gaseous Mo(NtBu)2Br2, name: dibromobis(tert-butylimido)molybdenum by B2GP-PLYP-D3(BJ)//ωB97X-D3(BJ) (remark: not checked against measurements; spin-contaminated) -> vertical IP 9.28 eV, IE_ad 8.64 eV
bare Cu(111), surface Cu atom (bonded to 9 Cu, and to Zr of the adsorbate; 0.3 Å below the adsorbate-free surface's top heavy atom) beside intact adsorbed ZrI4, coverage 1.14 per nm² by r2SCAN ΔSCF on r2SCAN+rVV10 geometries (remark: its lab check passed, but had no case like this) -> BE(Cu 2p3/2) relative to the Fermi edge with single-line experimental calibration 933.32 eV, EB(Cu 2p3/2) − EB(substrate Cu 2p3/2) 0.52 eV, initial-state component of the Cu 2p3/2 binding energy shift with respect to the substrate line 0.90 eV, Cu 2p3/2 final-state shift vs. the substrate line -0.38 eV
rock salt Zn0.67Mg0.33O with uncompensated vacancies on 2.08% of the O sites, stress-free, one quasi-random Zn32Mg16O47 cell by r²SCAN (remark: the same calculation in r2SCAN+rVV10 missed its lab check) -> energy difference from the wurtzite phase, E − E_wurtzite 77.5 meV per formula unit
a-In-Zn-O (cation ratio In:Zn = 1:5), O atom (bonded to 1 In and 3 Zn; 3.36 Å from the defect) at an O vacancy (charge +2; the missing O was bonded to 3 In and 2 Zn; nearest metals In at 2.5 Å, In at 2.5 Å, Zn at 2.5 Å, In at 2.6 Å and Zn at 2.7 Å) by LAK on r2SCAN geometries (remark: such values missed their lab check; a learned potential made the glass; the sign means little, as η is near 1) -> oxygen-17 quadrupolar coupling C_Q 1.29 MHz